Simulation summary

compound, case, theory, remark, result
"MoO2Cl2/Si(111):Cl, with each top-layer Si bonded to a single Cl", "undissociated, 0.87 molecules/nm²", HSE06-D3//r2SCAN+rVV10, not checked against measurements, adsorbate binding energy Eb (more negative = stronger binding) -0.41 eV
atomic H adsorbed on β-Si3N4(0001) with 6.0 F and 6.0 NH per nm², coverage of 0.67 nm⁻², ωB97M-V//r2SCAN+rVV10, not checked against measurements, adsorbate binding energy Eb (more negative = stronger binding) 0.04 eV; adsorption energy using one-half the total energy of free H2 as the zero 2.40 eV
SiH3(NMe2) adsorbed on amorphous HfO2 with 6.7 OH per nm², "undissociated, 0.84 molecules/nm²", HSE06-D3//r2SCAN+rVV10, "not checked against measurements; one small patch, and a learned potential made the glass", adsorbate binding energy Eb (more negative = stronger binding) -1.13 eV
"CF2 adsorbed on dried amorphous SiO2, with strained, exposed Si and 1.4 free OH per nm²", "coverage 0.69 per nm², intact", r2SCAN+rVV10, "this method missed its lab check; one small patch, and a learned potential made the glass; the surface is metastable, as it has a lower form; at best metastable, as a reacted form is lower in r2SCAN+rVV10", adsorbate binding energy Eb (more negative = stronger binding) -0.42 eV
H2* on Al/Ni-terminated NiAl(110) precovered with 8.5 CH3/nm², A = 0.94 nm², rev-vdW-DF2, this method missed its lab check on clean surfaces, "adsorption energy ΔE_ads (exothermic negative) -0.06 eV; E_ads − E_ads(clean surface), positive if weaker -0.02 eV"
HCl adsorbed on the clean Ir(111) surface, "undissociated, 0.98 molecules/nm²", RPBE, "the same calculation in r2SCAN+rVV10 missed its lab check; at best metastable, as a reacted form is lower in r2SCAN+rVV10", adsorbate binding energy Eb (more negative = stronger binding) -0.02 eV
"HCHO/RhSi(011) (MnP-type, Si-terminated, axes b < a < c)", -, r2SCAN+rVV10//rev-vdW-DF2, the same calculation in rev-vdW-DF2 missed its lab check, "adsorption energy ΔE_ads (exothermic negative) -1.86 eV; energy of formation from CH4(g), H2O(g) and H2(g) 0.75 eV"
adsorbed CH3NCHC(CH2)OH on the Ni-terminated (100) surface of δ-Ni2Si (axis convention b < a < c), -, r2SCAN+rVV10//rev-vdW-DF2, the same calculation in rev-vdW-DF2 missed its lab check, "adsorption energy ΔE_ads (exothermic negative) -2.39 eV; formation energy referenced to gas-phase CH4, H2O, NH3 and H2 4.18 eV"
"acetone adsorbed on fluorinated α-Al2O3(0001), with 15.3 bridging F per nm²", "undissociated, 0.73 molecules/nm²", HSE06-D3//r2SCAN+rVV10, not checked against measurements, adsorbate binding energy Eb (more negative = stronger binding) -0.35 eV
"tricarbonyl(2,3-dimethylbutadiene)ruthenium adsorbed on Ru(0001), with a quarter layer of O in hcp hollows (2×2)", "coverage 0.99 per nm², intact", r2SCAN+rVV10, "not checked against measurements; at best metastable, as a reacted form is lower in r2SCAN+rVV10", adsorbate binding energy Eb (more negative = stronger binding) -3.73 eV
MoO2Cl2 adsorbed on Mo(111), -, rev-vdW-DF2, "this method missed its lab check; some starts fell apart, so it may be short-lived", "adsorption energy ΔE_ads (exothermic negative) -6.17 eV; formation energy relative to Mo(s), HCl(g), H2O(g) and H2(g) -6.67 eV"
adsorbed TaCl5 on a fluorinated wz-ZnO (10-10) surface carrying 11.9 F atoms per nm², "undissociated, 0.75 molecules/nm²", rev-vdW-DF2//r2SCAN+rVV10, "not checked against measurements; the surface is metastable, as it has a lower form; at best metastable, as a reacted form is lower in r2SCAN+rVV10; a bond of the surface opens", adsorbate binding energy Eb (more negative = stronger binding) -1.22 eV